First-principles data

[DFT (r2SCAN)] TiAl (P4/mmm, no. 123), free-standing 1.02 nm thick (001) film, indices of the four-atom cell, 5 atomic layers, both faces Al-terminated, 300 K, current along [1-10], by projection on atomic spheres: fraction of the ballistic conductance carried by layer 1 from the top (Al) = 4.7 %, fraction of the ballistic conductance carried by layer 2 from the top (Ti) = 44.0 %, fraction of the ballistic conductance carried by layer 3 from the top (Al) = 2.7 %
[LAK on r²SCAN geometries] amorphous form of InGaZnO4, O atom (bonded to 1 Ga and 3 Zn; 2.73 Å from the defect) at an O vacancy (charge 0; the missing O was bonded to 1 In, 1 Ga and 1 Zn; nearest metals In at 1.4 Å, Ga at 1.6 Å, Zn at 2.3 Å, Zn at 2.8 Å and Zn at 3.0 Å) (remark: such values missed their lab check; a learned potential made the glass; the sign means little, as η is near 1): nuclear quadrupole coupling constant C_Q of ¹⁷O = -2.32 MHz
[PBEsol + Boltzmann transport with a constant relaxation time] Sc3As2 (Pnma, no. 62), r2SCAN-relaxed structure, b < a < c (remark: the same calculation in r2SCAN missed its lab check on Hall coefficients for a constant mean free path; the mean Hall coefficient's sign depends on the scattering that is assumed; so anisotropic that a polycrystal's value can lie far from the mean): normal Hall coefficient at 295 K (low field along a, negative for n-type conduction) = 0.409 ×10⁻¹⁰ m³/C, low-field ordinary Hall constant at 295 K for a field applied along the b direction (positive if hole-like) = 15.5 ×10⁻¹⁰ m³/C, low-field ordinary Hall coefficient RH at 295 K for B ∥ c = -1.26 ×10⁻¹⁰ m³/C, direction-averaged ordinary low-field Hall coefficient RH at 295 K (negative for electrons) = 4.89 ×10⁻¹⁰ m³/C
[PBEsol ΔSCF on r²SCAN+rVV10 geometries] adsorbate-free Si(100) with buckled Si-Si dimers in a p(2×2) arrangement, surface Si atom (bonded to 3 Si, and to Hf of the adsorbate; 0.2 Å below the adsorbate-free surface's top heavy atom; one of 2 alike) beside the adsorbed product of the step HfCl4 → HfCl3* + Cl*, adsorbed at an areal density of 0.85/nm² (remark: its lab check passed, but had no case like this; the product may have lower forms): Si 2p3/2 core-level binding energy (CLBE, from the surface's pre-adsorption vacuum level, aligned to one measured peak) = 103.87 eV, Si 2p3/2 chemical shift referenced to the substrate's own Si 2p3/2 line = -0.47 eV
[RPBE on rescaled rev-vdW-DF2 geometries] Sb incorporated at one Si lattice site lying 2.1 Å under the mixed Ru/Si termination of CsCl-type RuSi(110) (remark: the same calculation in rev-vdW-DF2 missed its lab check on pure metals): formation energy of substitutional Sb at the Si site relative to SbH3(g) − 3/2 H2(g) and Si(s) = 1.47 eV, energy of segregation from the corresponding site 4.2 Å deep to this site (negative if favorable) = -0.06 eV
[ωB97X-D3(BJ)] gaseous FeCp(SiH3)(CO)⁺, doublet, rearranged, cation of: carbonyl(cyclopentadienyl)(silyl)iron (remark: a ground state's spin is unsure): ZPVE = 3.299 eV
[hybrid DFT (HSE06)] wurtzite ZnO with Be on 8.33% of the cation sites, stress-free, one quasi-random Zn44Be4O48 cell (remark: not checked against measurements): thickness-extensional coupling factor squared, k_t² = 6.3 %
[PBEsol on r²SCAN geometries] Al at an Ti site in a-TiSi, sample mean, one value per site (remark: not checked against measurements; a learned potential made the glass; some hops differ from the host atom's; sites were chosen for an easy hop of the host's atom): attractive interaction energy with a neighbouring Ti vacancy (negative if repulsive) = -0.05 eV
[r²SCAN with semicore states] amorphous indium gallium zinc oxide with an atomic ratio of In:Ga:Zn = 10:1:1, In atom (bonded to 6 O at 2.17 to 2.28 Å), sample 2, generated by quenching, no defect introduced (remark: such values missed their lab check, which had only other elements; a learned potential made the glass): nuclear quadrupole interaction constant C_Q(¹¹⁵In) = -157 MHz
[optB86b-vdW] an antiparallel bilayer of PtSe2 sliding from AbC AcB to AbC BaC stacking, under a vertical pressure of 1 GPa, sites lettered from the bottom, anions in capitals (remark: not checked against measurements; sensitive to the choice of valence shells): shear domain wall energy (Frenkel-Kontorova model) = 1.061 eV/nm, line energy of a tensile domain wall in the Frenkel-Kontorova model = 1.770 eV/nm, tensile domain wall thickness in the FK model = 3.88 nm
[RPBE//r²SCAN+rVV10] hydroxylated α-cristobalite SiO2(101) with 4.9 single silanols per nm², reaction O-Zr(C5H5)(NMe2)2* + O3 → O-Zr(NMe2)2(C5H5O3)* (oxidant's insertion; following O-H* + ZrCp(NMe2)3 → O-Zr(C5H5)(NMe2)2* + HNMe2; the grafted Zr is bonded to one O of the surface), 1.63 nm² simulation cell (remark: not checked against measurements; an electron probably moves on adsorption; one determinant describes ozone poorly; the surface has already gained unpaired spins): ΔE‡ (from the adsorbed state) = 0.75 eV
[r²SCAN+rVV10] clean (110) facet of Mo, tetrakis(tert-butoxo)hafnium adsorbed, 1.54 nm² periodic slab model: energy of molecular adsorption, with negative values meaning bound = -3.23 eV